## O vacancy with added H near the interface of SiO2 on Si(001) (model 2), 0.8 Å deep in Si, measured from interface 1
HSE06 hybrid DFT results
remark: one site in one model; the passivant doesn't stay bonded at the defect; includes a wider rearrangement of the stack; not checked against measurements
H binding energy referenced to an interstitial site 7.0 Å inside the Si (Fermi level at the center of the Si bandgap, positive if favorable): 0.85 eV
H binding energy referenced to an interstitial site 7.0 Å inside the Si (Fermi energy at the CBM of Si, positive if favorable): 0.94 eV